DFT results

Q: What does PBE give for rhombohedral Zr3B2N2 [#166]?
A: The formation energy is -1.41 eV/atom.

Q: What does r²SCAN give for hexagonal AuBi2I [#194]?
A: The formation energy is -0.15 eV/atom.